{"compound": "SiH3* dissociation to SiH2* + H* over the Ru/Si-terminated CsCl-type RuSi(110) slab", "method": "harmonic transition-state theory on optB88-vdW//rev-vdW-DF2", "remark": "the same calculation in rev-vdW-DF2 missed its lab check on barriers", "log10 of the forward rate constant in s⁻¹ at 200 °C": 7.5, "log10 of the forward rate constant in s⁻¹ at 300 °C": 8.6, "log10 of the forward rate constant in s⁻¹ at 400 °C": 9.4, "common logarithm of the rate constant of the back reaction in s⁻¹ per site, at 300 °C and unit coverages": 10.4}
{"compound": "the reaction C2H5* → CH3CH* + H* on Si-terminated C54-TiSi2(111)", "method": "harmonic transition-state theory on RPBE//rev-vdW-DF2", "log10 of the forward rate constant in s⁻¹ at 200 °C": 3.8, "log10 of the forward rate constant in s⁻¹ at 300 °C": 5.3, "log10 of the forward rate constant in s⁻¹ at 400 °C": 6.5, "common logarithm of the rate constant of the back reaction in s⁻¹ per site, at 300 °C and unit coverages": 9.9}
{"compound": "CH2CCH(a) → CH2CC(a) + H(a) on IrAl(110)-Al/Ir", "method": "harmonic transition-state theory on rev-vdW-DF2", "remark": "this method missed its lab check on barriers; a much lower path may exist", "log10 of the forward rate constant in s⁻¹ at 200 °C": -0.4, "log10 of the forward rate constant in s⁻¹ at 300 °C": 2.2, "log10 of the forward rate constant in s⁻¹ at 400 °C": 3.9, "common logarithm of the rate constant of the back reaction in s⁻¹ per site, at 300 °C and unit coverages": 5.3}
{"compound": "reaction cyclo[CH2CH2CH2CHCH]* → cyclo[CH2CH2CHCHCH]* + H* on Al-terminated RuAl(100)", "method": "harmonic transition-state theory on optB88-vdW//rev-vdW-DF2", "remark": "the same calculation in rev-vdW-DF2 missed its lab check on barriers", "log10 of the forward rate constant in s⁻¹ at 200 °C": 4.8, "log10 of the forward rate constant in s⁻¹ at 300 °C": 6.2, "log10 of the forward rate constant in s⁻¹ at 400 °C": 7.3, "common logarithm of the rate constant of the back reaction in s⁻¹ per site, at 300 °C and unit coverages": 6.7, "log10 of the reaction probability per gas-surface collision at 300 °C": -1.8}